[PBEsol] Ru in Fm-3m, in uniaxial strain normal to (110), lateral lattice held (remark: not checked against measurements; in r2SCAN an instability sets in before the peak): ideal strength in uniaxial strain (first peak of the true stress) = 55.3 GPa, engineering tensile strain at the peak stress = 21 %
[PBEsol] PtAl2 in Fm-3m, fluorite-type structure, in uniaxial strain normal to (110), lateral lattice held (remark: not checked against measurements; in r2SCAN an instability sets in before the peak): ideal strength in uniaxial strain (first peak of the true stress) = 24.9 GPa, engineering tensile strain at the peak stress = 22.4 %
[HSE06 on r2SCAN geometries] GaSb in F-43m, in uniaxial strain normal to (100), lateral lattice held (remark: not checked against measurements; a rough estimate, from a coarse k-mesh): ideal strength in uniaxial strain (estimated at r2SCAN's peak strain) = 14.0 GPa